Relaxed structures from a DFT study of Cu on Si's site at the C core of the basal 90° Shockley partial in SiC (P63mc)

They can include metastable forms and reference structures, such as a clean host or a free molecule. Learned potentials proposed many of the starting structures, and made any amorphous part.

The defect in the dipole's cell (C448CuSi447, charge +1), relaxed in r2SCAN:
896
Lattice="19.5304 -20.1947 -1.4829 17.7455 20.1947 1.5496 0 0 12.3107" pbc="T T T"
C 7.024 -2.969 -0.07
Si 5.342 -2.252 -0.09
C 19.103 -17.97 -0.032
Si 20.901 -17.344 -0.031
C 20.983 -15.451 -0.008
C 15.689 -15.425 -0.013
Si 17.463 -14.801 -0.007
Si 22.775 -14.825 0
C 17.499 -12.909 0.014
C 22.815 -12.92 0.024
Si 15.737 -12.277 0.014
Si 21.041 -12.286 0.022
Si 26.388 -12.309 0.047
C 10.429 -10.417 0.024
C 15.737 -10.398 0.032
C 21.052 -10.391 0.04
Si 13.964 -9.782 0.033
Si 19.273 -9.761 0.04
Si 24.618 -9.746 0.049
C 8.648 -7.955 0.007
Si 10.422 -7.365 0.037
C 31.813 -5.314 0.028
Si 6.94 -4.853 -0.026
Si 28.179 -4.579 0.036
C 33.735 -2.81 -0.005
C 28.169 -2.603 0.001
Si 31.966 -2.152 -0.021
C 26.398 -10.392 0.052
C 13.942 -7.904 0.05
C 19.251 -7.865 0.058
C 24.615 -7.829 0.064
C 29.973 -7.822 0.051
Si 15.699 -7.265 0.056
Si 21.022 -7.231 0.064
Si 26.398 -7.177 0.066
C 10.415 -5.516 0.061
C 15.649 -5.384 0.078
C 20.969 -5.339 0.085
C 26.383 -5.255 0.079
Si 12.148 -4.838 0.076
Si 17.396 -4.732 0.085
Si 22.738 -4.694 0.093
C 12.098 -2.959 0.115
C 17.284 -2.84 0.106
C 22.622 -2.799 0.122
Si 10.345 -2.452 0.149
Si 15.491 -2.226 0.114
Si 20.794 -2.189 0.114
Si 26.228 -2.081 0.13
C 15.278 -0.34 0.128
C 20.58 -0.305 0.133
Si 18.771 0.322 0.121
Si 13.451 0.268 0.172
Si 24.046 0.373 0.19
C 25.851 -0.22 0.299
C 9.855 -0.614 0.424
C 8.442 -0.568 1.102
C 29.61 -0.196 1.303
C 2.94 -0.318 1.418
Si 4.766 0.3 1.375
Si 31.411 0.39 1.428
C 4.939 2.186 1.436
Si 6.776 2.776 1.443
Si 18.245 -17.332 1.509
C 23.657 -15.47 1.535
C 18.328 -15.442 1.529
Si 14.834 -14.776 1.529
Si 20.11 -14.811 1.534
C 14.857 -12.895 1.55
Si 7.768 -7.356 1.54
C 7.783 -5.497 1.525
C 4.441 -2.874 1.455
C 30.997 -2.757 1.531
Si 7.912 -2.407 1.46
Si 2.715 -2.214 1.456
Si 34.669 -2.185 1.527
Si 29.206 -2.057 1.501
C 34.878 -0.291 1.491
Si 36.684 0.335 1.504
C 31.585 2.276 1.5
Si 33.361 2.884 1.513
Si 28.167 3.023 1.526
C 6.821 4.68 1.498
C 28.179 4.868 1.541
Si 29.949 5.452 1.539
C 12.207 9.783 1.55
Si 10.43 10.442 1.543
C 15.8 12.311 1.531
C 21.101 12.285 1.536
Si 17.585 12.932 1.529
Si 22.873 12.886 1.538
Si 12.242 12.976 1.528
C 17.645 14.826 1.508
C 22.913 14.767 1.517
Si 14.099 15.486 1.504
Si 19.436 15.452 1.505
C 19.557 17.35 1.476
Si 17.812 17.996 1.474
C 20.151 -12.913 1.556
C 25.488 -12.942 1.579
Si 13.092 -12.273 1.551
Si 18.383 -12.283 1.556
Si 23.712 -12.293 1.569
C 13.088 -10.408 1.568
C 18.389 -10.395 1.575
C 23.725 -10.388 1.584
Si 11.314 -9.81 1.566
Si 16.614 -9.767 1.576
Si 21.942 -9.754 1.583
Si 27.291 -9.744 1.594
C 11.303 -7.948 1.578
C 16.589 -7.878 1.594
C 21.928 -7.85 1.6
C 27.296 -7.816 1.601
Si 13.056 -7.303 1.592
Si 18.353 -7.245 1.6
Si 23.706 -7.209 1.606
Si 29.079 -7.17 1.589
C 13.022 -5.429 1.618
C 18.296 -5.357 1.621
C 23.665 -5.31 1.625
C 29.092 -5.235 1.576
Si 9.549 -4.934 1.605
Si 14.763 -4.768 1.622
Si 20.054 -4.715 1.628
Si 30.924 -4.66 1.564
Si 25.445 -4.647 1.629
C 14.67 -2.887 1.649
Si 18.126 -2.204 1.649
C 10.465 2.202 1.628
C 15.935 2.199 1.641
C 21.249 2.229 1.642
C 26.432 2.389 1.637
Si 12.274 2.763 1.63
Si 17.698 2.836 1.634
Si 22.985 2.878 1.642
C 12.236 4.681 1.596
C 17.612 4.725 1.607
C 22.921 4.761 1.609
Si 8.627 5.301 1.562
Si 14.017 5.333 1.598
Si 19.377 5.364 1.605
Si 24.662 5.431 1.595
C 8.634 7.23 1.555
C 13.992 7.243 1.576
C 19.338 7.257 1.582
C 24.643 7.3 1.578
C 29.954 7.319 1.559
Si 12.204 7.869 1.568
Si 17.557 7.879 1.577
Si 22.868 7.894 1.579
Si 28.18 7.92 1.563
C 17.55 9.771 1.557
C 22.856 9.766 1.564
Si 15.776 10.408 1.551
Si 21.088 10.396 1.557
Si 26.397 10.377 1.567
C 9.569 -3.102 1.663
C 19.935 -2.822 1.651
C 25.353 -2.745 1.666
Si 12.894 -2.292 1.659
Si 23.488 -2.159 1.665
C 12.658 -0.456 1.687
C 17.921 -0.319 1.662
C 23.225 -0.279 1.716
Si 16.104 0.306 1.668
Si 21.419 0.339 1.676
Cu 10.76 0.199 1.927
Si 26.617 0.547 1.876
Si 7.481 0.224 2.782
Si 28.838 0.552 2.811
C 5.627 -0.362 2.887
C 19.103 -17.97 3.046
Si 20.9 -17.344 3.047
Si 6.936 -4.862 3.049
C 7.014 -2.984 2.999
Si 5.333 -2.259 2.982
C 32.231 -0.263 2.98
Si 2.075 0.323 2.964
Si 34.036 0.351 3.025
C 7.677 2.103 2.977
C 2.241 2.213 2.986
C 29.008 2.394 3.043
Si 4.053 2.829 2.983
Si 30.768 2.946 3.046
Si 5.929 5.337 3.038
C 14.976 14.843 3.047
C 20.291 14.808 3.048
Si 22.071 15.421 3.046
Si 16.779 15.466 3.043
C 16.896 17.364 3.018
C 20.983 -15.451 3.07
C 15.689 -15.425 3.064
Si 17.463 -14.801 3.071
Si 22.775 -14.825 3.077
C 17.499 -12.909 3.092
C 22.814 -12.921 3.102
Si 15.737 -12.277 3.092
Si 21.041 -12.286 3.1
Si 26.387 -12.309 3.125
C 10.429 -10.417 3.102
C 15.736 -10.398 3.11
C 21.052 -10.391 3.118
C 26.398 -10.392 3.13
Si 13.964 -9.781 3.111
Si 19.273 -9.761 3.118
Si 24.618 -9.746 3.127
C 8.648 -7.953 3.086
C 13.942 -7.903 3.129
C 19.251 -7.865 3.136
C 24.615 -7.829 3.142
C 29.973 -7.822 3.129
Si 10.422 -7.363 3.118
Si 15.699 -7.264 3.137
Si 21.022 -7.231 3.142
Si 26.399 -7.178 3.143
C 10.414 -5.513 3.143
C 31.813 -5.314 3.105
Si 28.179 -4.579 3.113
C 33.735 -2.81 3.072
C 28.169 -2.603 3.078
Si 31.966 -2.151 3.056
C 34.204 2.239 3.05
Si 9.541 2.707 3.123
C 9.517 4.648 3.127
C 14.93 4.707 3.143
C 20.274 4.737 3.148
C 25.546 4.831 3.135
C 30.812 4.817 3.073
Si 11.315 5.302 3.127
Si 16.705 5.351 3.14
Si 22.028 5.382 3.143
Si 27.3 5.467 3.091
C 11.309 7.226 3.108
C 16.669 7.251 3.119
C 21.995 7.267 3.121
C 27.295 7.326 3.1
Si 9.53 7.871 3.095
Si 14.884 7.874 3.112
Si 20.218 7.883 3.118
Si 25.519 7.912 3.113
C 9.536 9.794 3.083
C 14.882 9.774 3.093
C 20.207 9.767 3.099
C 25.511 9.772 3.107
Si 13.105 10.419 3.086
Si 18.437 10.403 3.092
Si 23.737 10.384 3.1
C 13.127 12.331 3.07
C 18.458 12.3 3.071
C 23.74 12.259 3.082
Si 14.92 12.945 3.066
Si 20.234 12.918 3.071
C 15.647 -5.382 3.161
C 20.969 -5.339 3.163
C 26.383 -5.255 3.157
Si 12.137 -4.818 3.159
Si 17.393 -4.731 3.164
Si 22.737 -4.694 3.17
C 12.073 -2.925 3.198
C 17.277 -2.838 3.186
C 22.622 -2.799 3.199
Si 10.31 -2.389 3.209
Si 15.48 -2.226 3.19
Si 20.793 -2.188 3.192
Si 26.228 -2.081 3.208
C 15.24 -0.34 3.211
C 20.578 -0.304 3.211
Si 13.386 0.271 3.236
Si 18.768 0.322 3.199
C 13.226 2.164 3.18
C 18.603 2.214 3.176
C 23.868 2.261 3.187
Si 15.007 2.812 3.17
Si 20.355 2.851 3.175
Si 25.569 2.972 3.173
Si 24.047 0.373 3.268
C 25.852 -0.22 3.377
C 9.716 -0.626 3.74
C 8.26 -0.586 4.239
C 29.611 -0.196 4.381
C 4.439 -2.876 4.533
Si 7.862 -2.426 4.546
Si 2.712 -2.215 4.534
C 2.932 -0.319 4.495
Si 4.755 0.296 4.459
Si 31.412 0.39 4.506
C 4.935 2.184 4.516
Si 6.77 2.773 4.527
C 18.008 19.892 4.524
Si 18.245 -17.332 4.587
C 23.655 -15.47 4.613
C 18.328 -15.442 4.607
Si 14.834 -14.776 4.607
Si 20.11 -14.812 4.612
C 14.857 -12.895 4.628
C 20.151 -12.914 4.634
Si 13.092 -12.273 4.629
Si 18.383 -12.283 4.634
Si 23.711 -12.293 4.647
C 13.088 -10.407 4.645
Si 11.314 -9.809 4.644
Si 7.768 -7.353 4.619
C 7.781 -5.493 4.605
Si 30.924 -4.66 4.641
C 30.997 -2.757 4.608
Si 34.669 -2.185 4.605
Si 29.206 -2.057 4.578
C 34.878 -0.291 4.569
Si 36.684 0.334 4.581
C 31.585 2.276 4.577
Si 33.361 2.884 4.591
Si 28.167 3.023 4.603
C 6.817 4.679 4.576
C 28.179 4.868 4.619
Si 8.623 5.3 4.642
Si 29.949 5.452 4.617
C 8.633 7.229 4.636
C 29.954 7.319 4.637
Si 12.203 7.867 4.645
Si 28.18 7.921 4.641
C 12.206 9.781 4.628
C 17.55 9.771 4.634
C 22.856 9.766 4.641
Si 10.43 10.441 4.621
Si 15.776 10.408 4.628
Si 21.088 10.396 4.634
Si 26.397 10.378 4.645
C 15.8 12.311 4.608
C 21.1 12.283 4.614
Si 17.584 12.931 4.606
Si 22.871 12.884 4.616
Si 12.242 12.976 4.606
C 17.645 14.825 4.585
C 22.91 14.763 4.594
Si 14.099 15.486 4.582
Si 19.435 15.451 4.582
C 19.556 17.35 4.552
Si 17.811 17.995 4.551
C 25.487 -12.943 4.656
C 18.389 -10.395 4.653
C 23.725 -10.388 4.662
Si 16.614 -9.767 4.654
Si 21.942 -9.754 4.661
Si 27.291 -9.744 4.672
C 11.303 -7.947 4.656
C 16.589 -7.878 4.673
C 21.928 -7.85 4.678
C 27.296 -7.816 4.679
Si 13.054 -7.299 4.668
Si 18.353 -7.244 4.678
Si 23.706 -7.209 4.683
Si 29.08 -7.17 4.667
C 13.017 -5.423 4.693
C 18.296 -5.356 4.699
C 23.665 -5.31 4.703
C 29.093 -5.235 4.654
Si 9.548 -4.92 4.681
Si 14.752 -4.754 4.701
Si 20.054 -4.715 4.705
Si 25.445 -4.647 4.707
C 9.553 -3.08 4.747
C 14.645 -2.86 4.728
C 19.934 -2.821 4.728
C 25.353 -2.745 4.743
Si 12.858 -2.261 4.748
Si 18.124 -2.203 4.726
Si 23.488 -2.159 4.743
C 17.913 -0.317 4.737
Si 16.093 0.308 4.744
C 10.5 2.107 4.726
C 15.93 2.2 4.716
C 21.249 2.229 4.719
C 26.432 2.389 4.714
Si 12.3 2.776 4.712
Si 17.696 2.836 4.709
Si 22.985 2.878 4.72
C 12.234 4.676 4.676
C 17.612 4.724 4.684
C 22.921 4.761 4.686
Si 14.018 5.333 4.675
Si 19.376 5.364 4.682
Si 24.662 5.431 4.673
C 13.991 7.241 4.654
C 19.338 7.257 4.66
C 24.643 7.3 4.655
Si 17.557 7.879 4.654
Si 22.868 7.894 4.657
C 12.546 -0.377 4.819
C 23.224 -0.279 4.793
Si 21.418 0.339 4.753
Si 10.7 0.231 4.999
Si 26.618 0.547 4.954
Si 7.451 0.212 5.86
Si 28.838 0.552 5.888
C 5.604 -0.362 5.976
Si 2.072 0.322 6.044
C 19.103 -17.97 6.124
Si 20.9 -17.345 6.126
C 20.983 -15.452 6.148
C 15.689 -15.425 6.142
Si 17.463 -14.801 6.148
Si 6.93 -4.864 6.134
C 6.999 -2.993 6.092
C 33.735 -2.81 6.15
Si 5.324 -2.258 6.068
Si 31.967 -2.151 6.134
C 32.232 -0.263 6.058
Si 34.036 0.351 6.103
C 7.676 2.107 6.055
C 2.239 2.212 6.065
C 34.205 2.239 6.128
C 29.008 2.394 6.121
Si 4.051 2.829 6.063
Si 30.768 2.946 6.124
Si 5.927 5.336 6.115
C 13.127 12.331 6.147
C 18.457 12.3 6.149
Si 14.92 12.945 6.144
Si 20.233 12.917 6.148
C 14.976 14.843 6.124
C 20.289 14.807 6.126
Si 22.07 15.419 6.124
Si 16.779 15.465 6.12
C 16.896 17.364 6.095
Si 22.774 -14.825 6.156
C 17.499 -12.909 6.169
C 22.814 -12.921 6.18
Si 15.737 -12.277 6.17
Si 21.041 -12.286 6.177
Si 26.388 -12.31 6.202
C 10.428 -10.417 6.18
C 15.736 -10.398 6.188
C 21.052 -10.391 6.195
C 26.398 -10.393 6.207
Si 13.964 -9.78 6.188
Si 19.273 -9.761 6.195
Si 24.618 -9.746 6.205
C 8.648 -7.952 6.164
C 13.941 -7.901 6.205
C 19.251 -7.864 6.214
C 24.615 -7.829 6.219
C 29.973 -7.821 6.207
Si 10.421 -7.359 6.194
Si 15.697 -7.26 6.213
Si 21.022 -7.231 6.22
Si 26.399 -7.177 6.221
C 10.413 -5.507 6.219
C 15.644 -5.376 6.235
C 20.969 -5.339 6.24
C 26.383 -5.255 6.235
C 31.813 -5.314 6.183
Si 12.14 -4.819 6.238
Si 17.392 -4.729 6.241
Si 22.737 -4.694 6.248
Si 28.179 -4.578 6.191
C 28.169 -2.603 6.156
Si 9.537 2.705 6.222
C 9.523 4.634 6.198
C 14.933 4.71 6.221
C 20.274 4.737 6.225
C 25.546 4.831 6.213
C 30.812 4.817 6.151
Si 11.319 5.301 6.207
Si 16.708 5.353 6.218
Si 22.028 5.382 6.221
Si 27.3 5.467 6.169
C 11.309 7.224 6.186
C 16.67 7.252 6.196
C 21.995 7.267 6.199
C 27.295 7.326 6.178
Si 9.53 7.872 6.173
Si 14.884 7.874 6.19
Si 20.218 7.883 6.195
Si 25.519 7.912 6.19
C 9.537 9.794 6.161
C 14.882 9.774 6.17
C 20.207 9.767 6.176
C 25.511 9.772 6.185
Si 13.105 10.418 6.164
Si 18.437 10.403 6.17
Si 23.737 10.384 6.178
C 23.74 12.259 6.16
C 12.08 -2.931 6.282
C 17.275 -2.836 6.262
C 22.622 -2.799 6.277
Si 10.319 -2.399 6.318
Si 15.478 -2.22 6.269
Si 20.793 -2.188 6.269
Si 26.228 -2.081 6.285
C 15.244 -0.335 6.292
C 20.577 -0.304 6.287
Si 13.417 0.281 6.335
Si 18.766 0.323 6.274
Si 24.047 0.373 6.345
C 13.239 2.172 6.265
C 18.603 2.214 6.253
C 23.868 2.261 6.265
Si 15.016 2.819 6.252
Si 20.354 2.851 6.252
Si 25.569 2.972 6.251
C 25.852 -0.22 6.454
C 9.883 -0.567 6.644
C 8.312 -0.561 7.268
C 29.611 -0.196 7.459
Si 4.749 0.296 7.537
C 4.433 -2.877 7.615
Si 7.888 -2.396 7.609
Si 2.71 -2.214 7.615
C 2.928 -0.318 7.577
C 34.879 -0.291 7.648
Si 31.412 0.39 7.584
C 4.935 2.185 7.594
Si 6.772 2.776 7.603
C 19.555 17.35 7.63
Si 17.81 17.995 7.629
C 18.006 19.891 7.603
Si 18.245 -17.332 7.665
C 23.656 -15.47 7.691
C 18.328 -15.442 7.684
Si 14.833 -14.776 7.684
Si 20.11 -14.811 7.69
C 14.857 -12.895 7.705
C 20.151 -12.913 7.712
C 25.487 -12.941 7.734
Si 13.092 -12.272 7.706
Si 18.383 -12.283 7.712
Si 23.711 -12.292 7.724
C 13.088 -10.407 7.722
C 18.389 -10.395 7.73
C 23.724 -10.388 7.739
Si 11.314 -9.808 7.721
Si 16.614 -9.766 7.73
Si 21.942 -9.754 7.738
Si 27.291 -9.744 7.749
C 11.303 -7.946 7.732
C 16.589 -7.877 7.749
Si 7.767 -7.354 7.697
Si 13.055 -7.3 7.746
Si 29.08 -7.17 7.744
C 7.781 -5.497 7.684
C 29.093 -5.234 7.732
Si 30.924 -4.66 7.719
C 30.997 -2.757 7.686
Si 34.67 -2.186 7.683
Si 29.206 -2.057 7.656
Si 36.685 0.334 7.661
C 31.585 2.276 7.655
Si 33.361 2.884 7.669
Si 28.167 3.023 7.681
C 6.818 4.681 7.654
C 28.179 4.868 7.696
Si 8.625 5.295 7.718
Si 29.948 5.452 7.695
C 8.635 7.225 7.711
C 13.991 7.242 7.732
C 19.338 7.257 7.737
C 24.642 7.3 7.733
C 29.954 7.319 7.714
Si 12.204 7.868 7.723
Si 17.557 7.88 7.732
Si 22.868 7.894 7.734
Si 28.18 7.921 7.718
C 12.207 9.781 7.705
C 17.55 9.771 7.712
C 22.856 9.766 7.719
Si 10.43 10.442 7.698
Si 15.776 10.408 7.706
Si 21.087 10.395 7.712
Si 26.397 10.379 7.722
C 15.8 12.311 7.686
C 21.098 12.282 7.691
Si 17.584 12.931 7.684
Si 22.869 12.883 7.694
Si 12.242 12.976 7.683
C 17.645 14.825 7.663
C 22.905 14.759 7.672
Si 14.1 15.486 7.66
Si 19.435 15.451 7.66
C 21.928 -7.85 7.755
C 27.296 -7.816 7.756
Si 18.353 -7.244 7.755
Si 23.706 -7.209 7.761
C 13.02 -5.426 7.771
C 18.296 -5.356 7.775
C 23.666 -5.309 7.78
Si 9.543 -4.918 7.76
Si 14.754 -4.754 7.779
Si 20.054 -4.715 7.782
Si 25.445 -4.647 7.784
C 9.558 -3.085 7.827
C 14.651 -2.861 7.808
C 19.934 -2.821 7.805
C 25.353 -2.745 7.821
Si 12.87 -2.26 7.829
Si 18.125 -2.202 7.802
Si 23.488 -2.159 7.82
C 17.919 -0.317 7.814
Si 16.103 0.309 7.823
Si 21.419 0.339 7.83
C 10.508 2.093 7.808
C 15.936 2.201 7.795
C 21.249 2.229 7.796
C 26.432 2.389 7.792
Si 12.304 2.776 7.797
Si 17.699 2.837 7.788
Si 22.985 2.878 7.797
C 12.236 4.676 7.755
C 17.613 4.726 7.762
C 22.921 4.761 7.764
Si 14.02 5.334 7.754
Si 19.378 5.365 7.76
Si 24.662 5.431 7.75
C 12.576 -0.376 7.908
C 23.225 -0.279 7.87
Si 26.618 0.547 8.032
Si 10.713 0.199 8.067
Si 7.489 0.214 8.915
C 5.623 -0.359 9.043
Si 28.838 0.552 8.966
Si 5.333 -2.253 9.14
C 32.232 -0.263 9.136
Si 2.076 0.322 9.126
C 7.685 2.11 9.13
C 2.241 2.213 9.144
Si 4.054 2.829 9.14
C 19.102 -17.969 9.202
Si 20.9 -17.343 9.203
C 20.983 -15.451 9.226
C 15.689 -15.425 9.22
Si 17.463 -14.801 9.226
Si 22.775 -14.824 9.233
C 17.499 -12.909 9.247
Si 15.737 -12.277 9.247
C 8.649 -7.953 9.242
Si 6.935 -4.855 9.207
C 7.012 -2.979 9.16
C 33.735 -2.81 9.228
C 28.169 -2.603 9.234
Si 31.966 -2.151 9.212
Si 34.036 0.351 9.181
C 34.204 2.239 9.206
C 29.008 2.394 9.198
Si 30.768 2.946 9.201
C 30.812 4.816 9.228
Si 5.927 5.339 9.193
Si 27.3 5.467 9.246
Si 9.53 7.873 9.248
C 9.537 9.795 9.237
C 14.882 9.774 9.248
Si 13.105 10.419 9.241
Si 18.437 10.403 9.248
C 13.127 12.332 9.225
C 18.457 12.3 9.227
C 23.739 12.258 9.238
Si 14.92 12.945 9.221
Si 20.233 12.917 9.226
C 14.976 14.843 9.202
C 20.288 14.807 9.204
Si 22.068 15.419 9.203
Si 16.779 15.466 9.199
C 16.896 17.364 9.174
C 22.814 -12.92 9.257
Si 21.041 -12.286 9.255
Si 26.387 -12.307 9.279
C 10.429 -10.417 9.257
C 15.737 -10.399 9.265
C 21.052 -10.391 9.273
C 26.398 -10.391 9.285
Si 13.964 -9.782 9.265
Si 19.273 -9.761 9.273
Si 24.618 -9.745 9.282
C 13.943 -7.904 9.281
C 19.251 -7.864 9.291
C 24.615 -7.829 9.297
C 29.973 -7.821 9.284
Si 10.422 -7.361 9.271
Si 15.698 -7.262 9.29
Si 21.023 -7.231 9.297
Si 26.399 -7.177 9.298
C 10.414 -5.511 9.295
C 15.647 -5.378 9.312
C 20.969 -5.339 9.317
C 26.383 -5.255 9.312
C 31.813 -5.314 9.261
Si 12.142 -4.823 9.313
Si 17.394 -4.73 9.318
Si 22.738 -4.694 9.325
Si 28.179 -4.578 9.269
C 17.28 -2.837 9.34
Si 15.486 -2.221 9.348
Si 20.794 -2.188 9.346
C 13.246 2.173 9.346
C 18.605 2.215 9.331
C 23.867 2.261 9.343
Si 9.546 2.704 9.299
Si 15.021 2.82 9.331
Si 20.356 2.852 9.33
Si 25.569 2.972 9.329
C 9.526 4.635 9.274
C 14.935 4.711 9.299
C 20.275 4.737 9.303
C 25.546 4.831 9.29
Si 11.321 5.303 9.286
Si 16.709 5.354 9.296
Si 22.029 5.382 9.299
C 11.31 7.225 9.264
C 16.671 7.253 9.274
C 21.995 7.267 9.277
C 27.294 7.326 9.255
Si 14.884 7.875 9.268
Si 20.218 7.883 9.273
Si 25.519 7.912 9.268
C 20.207 9.767 9.254
C 25.511 9.773 9.262
Si 23.737 10.384 9.255
C 12.086 -2.937 9.358
C 22.622 -2.799 9.354
Si 10.327 -2.406 9.394
Si 26.228 -2.081 9.363
C 15.259 -0.335 9.372
C 20.58 -0.304 9.364
Si 13.436 0.281 9.415
Si 18.772 0.323 9.351
Si 24.046 0.373 9.423
C 25.851 -0.22 9.532
C 9.9 -0.57 9.72
C 8.322 -0.552 10.341
C 29.611 -0.196 10.536
Si 4.777 0.296 10.613
Si 18.245 -17.331 10.742
C 4.444 -2.873 10.693
Si 7.893 -2.389 10.681
Si 2.717 -2.213 10.693
Si 29.206 -2.057 10.734
C 2.945 -0.318 10.658
C 34.878 -0.291 10.725
Si 36.684 0.335 10.738
Si 31.411 0.39 10.661
C 4.941 2.186 10.671
C 31.585 2.276 10.733
Si 6.777 2.779 10.676
Si 33.361 2.884 10.746
C 6.819 4.684 10.729
C 17.645 14.826 10.742
C 22.909 14.764 10.75
Si 14.099 15.486 10.737
Si 19.435 15.452 10.739
C 19.556 17.35 10.711
Si 17.811 17.996 10.709
C 18.009 19.892 10.684
C 23.657 -15.469 10.768
C 18.328 -15.441 10.762
Si 14.833 -14.776 10.762
Si 20.11 -14.811 10.768
C 14.857 -12.895 10.783
C 20.151 -12.913 10.79
C 25.488 -12.942 10.811
Si 13.092 -12.273 10.784
Si 18.383 -12.283 10.789
Si 23.712 -12.293 10.802
C 13.089 -10.408 10.8
C 18.389 -10.395 10.808
C 23.725 -10.388 10.817
Si 11.314 -9.81 10.799
Si 16.614 -9.767 10.808
Si 21.942 -9.754 10.816
Si 27.291 -9.744 10.827
C 11.303 -7.949 10.809
C 16.59 -7.879 10.826
C 21.928 -7.85 10.833
C 27.296 -7.816 10.834
Si 7.766 -7.354 10.774
Si 13.057 -7.305 10.822
Si 18.353 -7.245 10.832
Si 23.706 -7.209 10.839
Si 29.08 -7.17 10.822
C 7.779 -5.496 10.759
C 13.024 -5.433 10.845
C 29.092 -5.235 10.809
Si 9.543 -4.928 10.834
Si 30.924 -4.66 10.797
C 30.997 -2.757 10.764
Si 34.669 -2.185 10.761
Si 28.167 3.023 10.759
C 12.238 4.679 10.833
C 17.614 4.726 10.84
C 22.921 4.761 10.842
C 28.179 4.868 10.774
Si 8.625 5.306 10.79
Si 14.021 5.335 10.832
Si 19.378 5.365 10.838
Si 24.662 5.431 10.828
Si 29.948 5.452 10.772
C 8.633 7.232 10.784
C 13.992 7.243 10.809
C 19.339 7.258 10.815
C 24.642 7.3 10.811
C 29.954 7.319 10.792
Si 12.204 7.87 10.8
Si 17.558 7.88 10.81
Si 22.868 7.894 10.812
Si 28.18 7.921 10.796
C 12.207 9.783 10.782
C 17.55 9.772 10.79
C 22.856 9.766 10.797
Si 10.43 10.442 10.776
Si 15.776 10.408 10.783
Si 21.088 10.396 10.79
Si 26.397 10.378 10.8
C 15.8 12.311 10.764
C 21.1 12.283 10.769
Si 17.584 12.932 10.762
Si 22.871 12.885 10.771
Si 12.242 12.976 10.761
C 18.297 -5.357 10.853
C 23.665 -5.309 10.858
Si 14.757 -4.759 10.856
Si 20.055 -4.715 10.86
Si 25.445 -4.647 10.862
C 9.557 -3.096 10.897
C 14.658 -2.865 10.884
C 19.937 -2.822 10.882
C 25.353 -2.745 10.899
Si 12.878 -2.268 10.902
Si 18.13 -2.203 10.88
Si 23.488 -2.159 10.898
C 17.929 -0.318 10.89
C 23.224 -0.28 10.948
Si 16.118 0.308 10.899
Si 21.419 0.339 10.908
C 10.512 2.1 10.885
C 15.938 2.201 10.874
C 21.249 2.229 10.874
C 26.432 2.389 10.87
Si 12.31 2.777 10.877
Si 17.7 2.838 10.867
Si 22.985 2.878 10.875
C 12.589 -0.382 10.977
Si 10.746 0.217 11.137
Si 26.617 0.546 11.109
Si 7.536 0.24 11.988
Si 28.838 0.552 12.043
C 5.66 -0.359 12.133
C 32.231 -0.263 12.213
Si 2.077 0.324 12.199
C 7.692 2.122 12.207
C 2.241 2.214 12.22
Si 4.054 2.83 12.216
Si 34.035 0.351 12.258
C 34.204 2.24 12.283
C 29.008 2.394 12.276
Si 30.768 2.946 12.279
C 9.522 4.659 12.339
C 30.812 4.816 12.306
Si 5.93 5.338 12.27
Si 27.3 5.467 12.324
C 11.311 7.23 12.34
C 27.295 7.326 12.333
Si 9.53 7.873 12.326
Si 14.884 7.875 12.346
Si 25.519 7.912 12.346
C 9.537 9.795 12.315
C 14.882 9.775 12.325
C 20.207 9.767 12.332
C 25.51 9.772 12.34
Si 13.105 10.419 12.319
Si 18.437 10.403 12.326
Si 23.737 10.384 12.333
C 13.127 12.332 12.303
C 18.458 12.3 12.305
C 23.739 12.258 12.315
Si 14.92 12.945 12.299
Si 20.234 12.918 12.304
C 14.976 14.843 12.28
C 20.292 14.809 12.282
Si 22.072 15.422 12.281
Si 16.779 15.466 12.276
C 16.895 17.364 12.252
C 13.244 2.164 12.423
C 18.604 2.214 12.41
C 23.867 2.261 12.42
Si 9.549 2.734 12.378
Si 15.015 2.817 12.409
Si 20.355 2.851 12.408
Si 25.569 2.972 12.406
C 14.934 4.71 12.376
C 20.275 4.737 12.381
C 25.546 4.831 12.368
Si 11.32 5.309 12.362
Si 16.708 5.353 12.374
Si 22.029 5.382 12.377
C 16.671 7.252 12.352
C 21.995 7.267 12.354
Si 20.218 7.883 12.351
C 18.01 19.892 13.759
